DFT results

Crystal; Symmetry; Case; Functional; Remark; Result
3C-SiC; F-43m; Be on C's site, charge +4, Be relaxed off the site, like an interstitial beside a vacancy; r2SCAN; -; "distance from Be to Si (the 7th nearest Si among the neighbors of Be and of its starting site) 4.03 Å; stretching force constant between Be and Si (the 7th nearest Si among the neighbors of Be and of its starting site) 1.1 eV/Å²"
zinc-blende Ge₀.₅Si₀.₅; No. 216; Be on the Ge site (Be_Ge), ordered model, q = -2; HSE06; from a small supercell, whose images affect the defect strongly; "distance from Be to Si (the 4 nearest Si) 2.21 Å; stretching force constant between Be and Si (the 4 nearest Si) 5.9 eV/Å²"